Simulation summary

monoclinic Ca2Nb2O7 / DFT-r2SCAN (remark: signs depend on the cell's orientation) / piezoelectric polarisation per unit strain, e14 -0.04 C m⁻² / piezoelectric polarisation per unit strain, e16 0.46 C m⁻² / piezoelectric polarisation per unit strain, e21 -0.23 C m⁻² / piezoelectric polarisation per unit strain, e22 1.49 C m⁻² / piezoelectric polarisation per unit strain, e23 0.05 C m⁻² / piezoelectric polarisation per unit strain, e25 0.01 C m⁻²
AgMnO7V2 (C2) / r2SCAN+U and HSE06 (remark: signs depend on the cell's orientation) / piezoelectric polarisation per unit strain, e14 -0.21 C m⁻² / piezoelectric polarisation per unit strain, e16 -0.41 C m⁻² / piezoelectric polarisation per unit strain, e21 0.26 C m⁻² / piezoelectric polarisation per unit strain, e22 0.70 C m⁻² / piezoelectric polarisation per unit strain, e23 -0.01 C m⁻² / piezoelectric polarisation per unit strain, e25 -0.18 C m⁻²